I4/mmm CaO2(001) on P-3m1 ZrSe2(0001) by r²SCAN+rVV10 => W_sep 0.35 J/m², shortest nearest-neighbour distance across the interface 3.13 Å, interface dipole -0.08 eV
largely disordered NiZr/a-HfO₂ stack, interfacial oxygen 4.5 nm⁻² by r²SCAN with HSE06 band edges (remark: a learned potential made the glass; doubtful) => Schottky barrier Φ_p 4.327 eV
Pnma Sb₂S₃(100) covered by Pm-3m FeCo(110) by r²SCAN+rVV10 (remark: this method failed a lab check: work of separation) => W_sep 1.67 J/m²
solid solution of yttrium in molybdenum at a temperature of 550 K by r2SCAN => Gibbs free energy of grain boundary segregation -1.457 eV, minimum segregation energy -1.932 eV, volume increase per atom of solute in solid solution 7.679 Å³
I-42d CuGaS2(101) on P63mc BeO(11-20) by r²SCAN+rVV10 with HSE06 band edges => valence band step from the substrate to the film 3.39 eV, conduction band step from the substrate to the film -4.02 eV
a-Ti₀.₆La₀.₄O₁.₃₁N₀.₃₃ on a 4H-SiC substrate by r²SCAN with hybrid band edges (remark: a learned potential made the glass) => valence band offset (VBO, barrier for holes) 1.251 eV
P4₁2₁2 MgAs₄(103) covered by P4/mmm NbRu(101) by r²SCAN+rVV10 => shortest nearest-neighbour distance across the interface 2.43 Å, interface dipole -0.03 eV
AlInAs2 [P-4m2] by r2SCAN (remark: a coarse k-mesh leaves it low) => electronic dielectric constant 9.5
Pd(001) on TiO2(001) (brookite structure) by r²SCAN+rVV10 with HSE06 band edges => Schottky barrier Φ_n 1.02 eV [experiment: Pd on TiO2: Schottky barrier for electrons = 0.67 eV (initial value in air, before hydrogen exposure)]
crystalline W3ScN4 on amorphous HfO2 with 4.5 O/nm² between them by r²SCAN with HSE06 band edges (remark: a learned potential made the glass; doubtful) => Schottky barrier Φ_p 3.616 eV
Fd-3m ZnAl₂O₄(110) covered by Pm-3m SrTiO₃(110) by r²SCAN+rVV10 => W_sep 2.80 J/m², shortest nearest-neighbour distance across the interface 1.80 Å, interface dipole -1.20 eV
largely disordered RuSc/a-ZrO₂ stack, interfacial oxygen 4.5 nm⁻² by r²SCAN with HSE06 band edges (remark: a learned potential made the glass; doubtful) => Schottky barrier Φ_p 4.268 eV
ZnS0.5Te0.5/In0.3125Ga0.6875As on In0.3125Ga0.6875As(110) by HSE06 + SOC (remark: this method failed a lab check: barrier for electrons) => conduction band step from the first layer to the second layer -0.759 eV
P4₂/nmc ZrO₂(001) covered by Fd-3m ZnGa₂O₄(100) by r²SCAN+rVV10 => W_sep 2.39 J/m², shortest nearest-neighbour distance across the interface 1.90 Å, interface dipole 0.80 eV
Al in place of Si at the interface of SiO2 on Si(111), abrupt model, 1.95×10¹⁴ per cm² by HSE06 (remark: a nearly equal site gives another shift; this method puts another site lower; energies inside the insulator are largely the cost of charging the slab; a lone dopant may differ; an idealized interface; this method failed its lab check) => energy change on moving the impurity from the main interface site to a substitutional site in the silicon interior 0.64 eV, site energy w.r.t. the main interface site (substitutional, 1st Si atomic layer) -0.07 eV, relative total energy with the impurity replacing an interfacial Si atom, main interface site as zero 0.00 eV
a-SiO₂/largely crystalline HfO₂ with a mixed NbO_x–TmO_x layer (50% Nb, 50% Tm, dose 10.9×10¹⁴ cations/cm²) by r2SCAN (remark: a learned potential made the glass; this method failed its lab check) => threshold voltage shift -0.107 V, additional thickness 4.381 Å, excess energy per cation over the crystalline oxide 0.054 eV
Pnma LaYO₃(100)/Pnma PbBi₂S₄(001) by r²SCAN+rVV10 with HSE06 band edges => valence band step from the substrate to the film -1.68 eV
WGe2 on BeTe(110) by r2SCAN => interfacial energy 1.34 J/m²
Fm-3m Cu(110) on R3c BaB2O4(11-20) by r²SCAN+rVV10 with HSE06 band edges (remark: this method failed a lab check: a barrier's change between two metals on one substrate) => Schottky barrier Φ_n 2.33 eV, Schottky barrier Φ_p 4.39 eV
Re(0001) on Mo2C(110) (ζ-Fe2N structure) by r²SCAN+rVV10 => W_sep 4.63 J/m², work of adhesion (capped at twice the metal surface energy) 4.63 J/m², wetting angle 64 deg, equilibrium interfacial distance d_0 1.84 Å
P6₃/mmc Os(10-10) contact to I4/mmm Ba₂SnO₄(001) by r²SCAN+rVV10 with HSE06 band edges (remark: this method failed a lab check: a barrier's change between two metals on one substrate) => Schottky barrier Φ_n 0.71 eV, Schottky barrier Φ_p 3.72 eV
Ti(0001) bonded to Sr-ended SrSnO₃(010) by r²SCAN+rVV10 => equilibrium interfacial distance d_0 2.35 Å
I4/mcm Mo5Si3(110) on Pm-3m RuAl(110) by r²SCAN+rVV10 => W_sep 4.61 J/m², shortest nearest-neighbour distance across the interface 2.41 Å, work function of the film minus that of the substrate -0.28 eV
P4mm BaTiO₃(110) covered by P-4m2 AlGaAs₂(100) [zincblende (110)] by r²SCAN+rVV10 => W_sep 1.69 J/m², shortest nearest-neighbour distance across the interface 1.80 Å, interface dipole 1.75 eV